Calculated properties

Compound & Case & Functional & Remark & ν̃_harm [1/cm] \\
\hline
α-cristobalite SiO2(101) surface with 4.9 single silanol groups per nm² & band of the symmetric Si-C stretch of CH3 bonded to Si (one mode per cell) at the reacting site after the step O-H* + SiMe3(NMe2) → O-SiMe3* + HNMe2, computational cell 1.6 nm² in area & DFT (PBEsol) & such values missed their lab check in r2SCAN+rVV10; the product may have lower forms; less sure, as it couples to atoms that were held & 586 \\